## Sn₃S₅Se (P3m1, #156), P_S center (site 1 of 5), on 1 of 20 sublattice sites
DFT (LDA) results
remark: doubtful
total magnetization of the cell: 0.056 μ_B
highest spin moment of any atom: 0.014 μ_B

## Bi₂S₂BrCl (Pmn2₁, #31)
PBE+D3 results
remark: doubtful: it includes the strain energy of another functional's geometry
BiSBr–BiSCl mixing energy (Pnma endmembers as reference): 1.767 meV per atom

## Sc₂YN₃ (I4/mmm, #139), (110) face, film thickness 6.9 Å
DFT-PBEsol results
surface energy per unit area: 1.13 J/m²

## Al₂AsP (P3m1, #156), (11-20) face, film thickness 5.9 Å
rSCAN results
conduction band minimum below the vacuum level: 4.49 eV

## MgCoF₄ (Cmmm, #65), (010) face, film thickness 6.6 Å
PBE+U results
remark: doubtful: it includes the strain energy of another functional's geometry
surface energy per unit area: 0.51 J/m²

## Ru, (0001) film, about 8 Å thick, with Fe for the outermost Ru
vdW-DF-cx results
magnetic moment: 1.12 Bohr magnetons per atom

## HfTi₂Nb₂C₂N₃ (Imm2, #44)
DFT-PBEsol results
calculated band gap: 0.00 eV

## YCo3B2 (P6/mmm), neutral Co-on-B antisite, 36-atom cell, from the pure elements
MACE-MPA-0 (machine-learned potential) results
formation energy E_f: 2.35 eV

## WMo₂ReS₈, Nb_Mo center (site 2 of 2) in a sheet, 25% Nb doping
DFT-PBE results
vertical height h between the lowest and highest atoms: 3.284 angstrom
mean dopant–neighbour distance over the 6 closest atoms: 2.453 angstrom
per-atom area change ΔA/A0: -1.782 %

## Sn₃GeSSe₇ (Pm, #6), atomically thin sheet, number of layers: 1
DFT (LDA) results
ionization potential (IP): 6.11 eV

## Ti4C3N (R-3m)
DFT-PBEsol results
ΔEf: -1.20 eV atom⁻¹

## Pd3PtGe2Si2 (Pm)
MACE-MPA-0 (machine-learned potential) results
Voigt–Reuss–Hill shear modulus: 49.41 GPa
aggregate Young's modulus Y (VRH): 131.8 GPa
largest normal-mode wavenumber at the simulation cell's Brillouin-zone center: 314.9 1/cm
Pd₂GeSi–Pt₂GeSi mixing energy (Pmn21 endmembers as reference): -1.649 meV per atom
isotropic Poisson ratio (VRH): 0.334
longitudinal wave speed cL in a polycrystal: 4.567 km s⁻¹

## AgAlSSe (Cc)
PW91 results
calculated band gap: 1.42 eV

## alpha-HGaO₂, (010) face, film thickness 4.5 Å
HSE06@PBE results
conduction band minimum below the vacuum level: 5.29 eV

## Al₄As₂PSb (Pm, #6)
DFT-PBE results
ΔEf: -0.40 eV atom⁻¹

## Bi2InSbTe6, sheet
LAK results
remark: doubtful
ionization potential (IP): 5.03 eV

## Hf₄Co₇Ge₆ (Im-3m, #229)
DFT-PBEsol results
cell parameter a: 7.739 angstrom

## 3R-MoS2 (R3m), sheet, 3 layers
DFT (r2SCAN) results
calculated Eg^dir: 1.717 eV

## YIn₃, film, in (111) orientation,, roughly 10 angstroms thick
DFT-PBEsol results
E_vac − EF: 4.06 eV

## Cu2Sb-type MnAlGe (P4/nmm), (100) surface, 3.8 Å film
DFT (LDA) results
E_vac − EF: 4.51 eV

## InTe (P6₃/mmc, #194), atomically thin sheet, number of layers: 1
PW91 results
ionization potential (IP): 5.48 eV

## alpha-cristobalite SiO₂, (001) face, film thickness 5.3 Å
DFT-PBE results
calculated band gap: 3.53 eV
measured: bulk SiO2 (phase not stated): band gap 9.0 eV (indirect)

## alpha-Cr, (001) face, film thickness 9.9 Å
rev-vdW-DF2 results
remark: doubtful
surface energy per unit area: 3.98 J/m²
measured: Cr (Im-3m): mean surface energy 2.3 J/m² (at the melting point)

## InSb-I, (110) face, film thickness 18.4 Å
WC results
conduction band minimum below the vacuum level: 4.01 eV
measured: electron affinity 4.59 eV (single crystal, (110) face, photoelectric threshold minus gap)

## CaNiZnP₂ (I-4m2, #119), Pt_Ni center, on 1 of 5 sublattice sites
DFT-PBE results
average DOS within approximately ±0.4 eV of the Fermi level: 0.386 states/eV per atom

## GeSiO4 (P21/c), (001) surface, 4.7 Å film
PET-OMAD-S (machine-learned potential) results
surface energy per unit area: 1.04 J/m²

## Ag3Sn (Pmmn)
DFT-PBE results
ΔEf: -0.03 eV atom⁻¹
measured: formation enthalpy -16.8 kJ/mol (298 K)

## Cs3CdPb2F9 (P-3m1)
DFT-PBEsol results
electron effective mass m*: 0.67 mₑ

## LiSn₂As₂, film, in (11-20) orientation,, approx. thickness 8 Å, Zn instead of the outermost Sn
HSE03 results
remark: doubtful: the step to a band edge, which was taken from another method's bands, may not hold here
calculated Eg^dir: 0.653 eV

## LaSi (Cmcm, #63)
DFT-PBE results
average DOS within approximately ±0.4 eV of the Fermi level: 0.691 states/eV per atom

## Zn₄TeS₂Se (Pm, #6)
DFT-PBEsol results
longitudinal wave speed cL in a polycrystal: 4.575 km s⁻¹
transverse elastic wave velocity in the polycrystal: 2.421 km s⁻¹
elastic Debye temperature θD: 287.1 K

## BaTa₃O₆ (R3m, #160), Hf_Ta center, 16.7% Hf doping
DFT-PBEsol results
cell parameter a: 12.19 angstrom
c: 2.866 angstrom
mean dopant–neighbour distance over the 6 closest atoms: 2.186 angstrom
per-atom volume change ΔV/V0: 0.972 %